Calculated properties

| Formula | Symmetry | System | Method | Result |
|---|---|---|---|---|
| Sc2InAl2N5 | #139 | +2% strain along the [001] axis, no transverse cell relaxation | MACE-MPA-0+D3(BJ) (machine-learned potential) | strain energy Es 4.564 meV per atom; uniaxial stress (tension positive) 6.412 GPa |
| ordered Zr0.25Ti0.75N | #166 | (0001) in-plane biaxial strain of -1.6% | GFN1-xTB (tight binding) | strain energy Es 6.593 meV per atom; mean biaxial stress (tension positive) -8.115 GPa |
| ordered AlAs0.75Sb0.25 | #8 | (010) in-plane biaxial strain of +4.5% | GFN1-xTB (tight binding) | strain energy Es 32.85 meV per atom; mean biaxial stress (tension positive) 5.029 GPa |
| BaSbCl | #9 | uniaxially strained by +1.5% along [010] | DFT (PBE) | strain energy Es -1.542 meV per atom; uniaxial stress (tension positive) 0.108 GPa |
| Rh2Sn | Pnma | +2% uniaxial strain along [010], other dimensions held | PET-OMat-S (machine-learned potential) | strain energy Es 4.757 meV per atom; uniaxial stress (tension positive) 4.659 GPa |
| InAlPSb | Pmm2 | +1.2% uniaxial strain along [001] | PBEsol+D3(BJ) | strain energy Es 0.638 meV per atom; uniaxial stress (tension positive) 0.653 GPa |
| HfTlAlBi2 | #115 | (100) in-plane biaxial strain of -0.8% | PET-OMAD-S (machine-learned potential) | strain energy Es 0.706 meV per atom; mean biaxial stress (tension positive) -0.477 GPa |
| CaTl2Si2 | P4mm | +1% biaxial strain in the (110) plane | DFT (PBE) | strain energy Es 1.088 meV per atom; mean biaxial stress (tension positive) 0.576 GPa |